| Crystal | Symmetry | System | expt. | Theory | Result |
|---|---|---|---|---|---|
| Th₃As₄ | I4̄3d | temperature: 600 | - | r2SCAN meta-GGA | lattice thermal conductivity along [001] at 600 K obtained by solving the BTE with r2SCAN force constants 1.65 W/(m K) |
| Ta₂VB₄C | R3̄m | - | - | r2SCAN meta-GGA | formation energy from the elements -0.72 eV atom⁻¹ |
| Cs₂AgGeBr₄Cl₂ | I4/mmm | spin-restricted | - | r²SCAN+rVV10 | crystallographic density Dx 4.64 g/cm3; E_coh per atom 3.05 eV atom⁻¹; density of states at the Fermi energy 0.125 per eV per atom |
| Hf(CN2)2 | C2/c | - | - | r2SCAN meta-GGA | crystallographic density Dx 3.76 g/cm3; energy relative to competing phases 41 meV atom⁻¹; E_coh per atom 6.43 eV atom⁻¹ |
| LaMgRh2 | Fm-3m | - | - | r2SCAN meta-GGA | crystallographic density Dx 8.07 g/cm3; energy relative to competing phases 101 meV atom⁻¹; E_coh per atom 4.67 eV atom⁻¹; density of states at the Fermi energy 0.44 per eV per atom |
| ε-VO(PO4) | Cc | - | - | r2SCAN meta-GGA | crystallographic density Dx 3.29 g/cm3; energy relative to competing phases -72 meV atom⁻¹; E_coh per atom 5.61 eV atom⁻¹ |
| MgIn₂ | P3̄m1 | - | - | r2SCAN meta-GGA | phonon-limited electrical resistivity at room temperature in the lowest-resistivity direction 10.92 micro-ohm cm; electrical resistivity anisotropy ratio (max/min) 1.02; Ziman resistivity ρe-ph at T = 77 K (r²SCAN) 2.47 micro-ohm cm; phonon-limited temperature coefficient of resistivity α (r2SCAN, 300 K) 0.341 % per K; Drude relaxation time at room temperature (r2SCAN) 5.9 fs; r2SCAN plasma frequency 8.71 eV |
| ZnGeTeO₆ | P312 | - | - | r2SCAN meta-GGA | magnetization M 0.00 μB per atom |
| Cs2HfSeS2 | Cmcm | - | - | HSE06 hybrid DFT | computed electronic band gap 2.79 eV |
| Pb2GaNbO6 | Cm | - | - | HSE06 hybrid DFT | computed electronic band gap 3.31 eV |
| ScO(OH) | Pmn21 | - | ScO(OH) (orthorhombic, Cmcm): density = 3020 kg/m³ | r2SCAN meta-GGA | crystallographic density Dx 3.41 g/cm3; energy relative to competing phases 12 meV atom⁻¹; E_coh per atom 5.82 eV atom⁻¹ |
| Ti2AlB2 | P63/mmc | - | - | r²SCAN+rVV10 | atomic volume 11.9 Å³ per atom |